Within LAK, hexagonal BaAs<sub>2</sub> [P6/mmm] (remark: doubtful) is found to have a Fermi-surface average of v<sub>F</sub> of 4.520 10⁵ m/s. Cu3Au-type PdCu<sub>3</sub> (-1% (001) biaxial strain) was studied in DFT-LDA (remark: doubtful), where its Fermi-surface average of v<sub>F</sub> equals 7.077 10⁵ m/s. HgHfNSb [P3m1] was studied in GGA-PBEsol, where its Fermi-surface average of v<sub>F</sub> equals 2.330 10⁵ m/s. Within RPBE, cubic CaPd [Pm-3m] (with the lattice vectors of CaHg) (remark: doubtful) is found to have a Fermi-surface average of v<sub>F</sub> of 6.642 10⁵ m/s. Ni2NH [P-4m2] (at 16 GPa) was studied in r²SCAN, where its Fermi-surface average of v<sub>F</sub> equals 1.847 10⁵ m/s. Within r2SCAN+SOC, tetragonal nickel selenide [P4<sub>2</sub>/mmc] (uniaxial strain ∥ [001]: -1.5%) is found to have a Fermi-surface average of v<sub>F</sub> of 2.034 10⁵ m/s. hexagonal close-packed palladium was studied in WC+SOC (remark: doubtful), where its Fermi-surface average of v<sub>F</sub> equals 2.421 10⁵ m/s. Within GGA-PBE, cubic SnPb<sub>3</sub> [Fm-3m] (with the lattice vectors of ZnPb<sub>3</sub>) (remark: doubtful) is found to have a Fermi-surface average of v<sub>F</sub> of 10.59 10⁵ m/s.